Computed values

OFR2 run on TiV2Mo [#225], on the lattice of TiNb2Mo (remark: doubtful) finished: net spin moment = 0.74 μ_B/atom
PET-MAD-S 1.6 (machine-learned potential) run on Au8SF6 [#148] finished: min. optical phonon freq. at Γ (imag. as negative) = 19.23 cm⁻¹